Calculated properties

Formula	Case	Method	Remark	Thickness above which it is more stable than the rutile (P42/mnm) phase (at that phase's density) [nm]
free film of brookite (Pbca) TiO2	bare, from bulk and surface energies alone	r2SCAN+rVV10	this method missed its lab check; probably wrong, as the bulk phases come out in the wrong order	5.9